Calculated properties

At the DFT (r2SCAN) level, CuGaOSe (space group No. 156) shows a calculated band gap of 0.0 eV.

According to hybrid DFT (HSE06), La₄SnTeSe₂ (space group No. 139) has a calculated band gap of 0.0 eV.

According to DFT (PBEsol), Ag6Co (space group R-3) has a lowest ω_opt(Γ) (< 0 if imaginary) of 94.47 cm^-1.

According to BEEF-vdW, LiCo₂IO₆ (space group No. 146) (remark: doubtful: it includes the strain energy of another functional's geometry) has a heat of formation of -0.9 eV per atom.

At the MACE-MPA-0 (machine-learned potential) level, WMnFeGa (space group P-42m) shows a bulk modulus of 186 GPa.

According to DFT (LDA), Au₃Cu₇ (space group No. 12) has an electronic density of states near the Fermi level (within about 0.2 eV) of 0.287 states/eV per atom.

According to HISS, ScCu₂O₄ (space group No. 88) has a volume of 10 Å^3/atom.

At the PBEsol+D3(BJ) level, Ba2SbBr (space group R-3m) shows a volume of 38 Å^3/atom.

According to PET-OMat-S (machine-learned potential), Mn2FeCoNi2 (space group P3m1) has a bulk modulus of 139 GPa.

According to PET-OMat-S (machine-learned potential), LiAu₄Sn (space group No. 216) has a lowest ω_opt(Γ) (< 0 if imaginary) of -42.56 cm^-1.

At the DFT (r2SCAN) level, LaAu₂Li₂ (space group No. 139) (+0.8% biaxial strain in the (001) plane) shows a lattice parameter along the a axis of 4.045 angstrom, a unit cell dimension c of 13.05 angstrom, a D_calc of 8.505 g/cm3, an average nearest-neighbor distance ⟨d_NN⟩ of 2.814 angstrom, a d_min(Li–first shell) of 2.716 angstrom and a longest Li–neighbour distance in the first coordination sphere of 2.861 angstrom.

At the GW (G₀W₀@r2SCAN) level, wurtzite ZnSe (space group No. 186) (started as wurtzite) shows a calculated band gap of 2.6 eV. Experimentally, it has a band gap of 2.8 eV (wurtzite, 0 K, direct).

At the DFT (LDA) level, Cs₂TaBr₆ (space group No. 225) shows an electronic density of states near the Fermi level (within about 0.2 eV) of 0.867 states/eV per atom.

According to DFT (PBEsol), Ba2CdSeO6 (space group Fm-3m) has a longitudinal sound speed in the polycrystalline material of 5.536 km s⁻¹, a S-wave velocity of the polycrystalline material of 3.017 km s⁻¹ and a Debye characteristic temperature from elastic data of 420.5 K.

At the DFT (PBEsol) level, Ta₂MnOs (space group No. 123) shows a D_calc of 17.01 g/cm3, an average nearest-neighbor distance ⟨d_NN⟩ of 2.655 angstrom, a lattice parameter along the a axis of 3.075 angstrom, a unit cell dimension c of 6.267 angstrom and an average Os-site bond length (14 nearest neighbors) of 2.888 angstrom.

At the DFT (r2SCAN) level, Cs₃RbIr₂Cl₂Br₁₀ (space group No. 25) shows a magnetic moment of 0.1 μ_B/atom.

At the r2SCAN-L level, Ba₃Ta₂CrO₉ (space group No. 164) shows a magnetic moment of 0.1 μ_B/atom.

At the rev-vdW-DF2 level, hcp Ni shows an electronic density of states near the Fermi level (within about 0.2 eV) of 2.051 states/eV per atom, a mean Fermi velocity ⟨v_F⟩ of 2.082 10⁵ m/s, a spin polarization near E_F of -83.29 % and a largest on-site spin moment of 0.618 Bohr magnetons. As measured, Ni (fcc, Fm-3m) has an ordered moment of 0.6 μB (for Ni, 0 K, neutron diffraction).

At the PET-OMat-S (machine-learned potential) level, Fe3Ni5 (space group R-3m) shows a volume of 11 Å^3/atom.

According to DFT (r2SCAN), rock-salt NpP has a volume of 23 Å^3/atom.

According to r2SCAN+D3(BJ), C6N4 (space group P21/c) (+1.6% biaxial strain in the (010) plane, other dimensions held) has an E_strained − E_unstrained of -0.023 meV atom⁻¹ and an average in-plane normal stress (+ tensile, − compressive) of 0.344 GPa.

At the DFT (r2SCAN) level, a two-dimensional (2D) nanosheet of B₂NAs shows a lattice parameter along the a axis of 5.005 angstrom, a b lattice parameter of 5.109 angstrom, an average nearest-neighbor distance ⟨d_NN⟩ of 1.594 angstrom and a thickness t measured between outermost atomic centres of 2.251 angstrom.

At the DFT (PBEsol) level, Ba2Zn2Se3S (space group C2/m) shows an effective mass of electrons of 0.31 m_0.

At the LAK level, PtPdSi (space group Pnma) shows an electronic density of states near the Fermi level (within about 0.4 eV) of 0.174 states/eV per atom.